Computed values

HZO (HfZrO4) in Pc, strontium–tungsten defect pair (SrHf–WHf), polar orthorhombic phase, Hf and Zr in alternate (001) planes, charge +1, spin 1/2, about C1 symmetry, nucleus: W with 7 O at 1.77 to 2.30 Å, part of the defect, 3.77 Å from the atom with the most spin / PBEsol on HSE06 geometries (remark: transition-metal guests' couplings missed their lab check; this charge is never the stable one; the isotropic part lacks core polarization) / axial ¹⁸³W hyperfine coupling b (A∥ = a + 2b) 0.02 MHz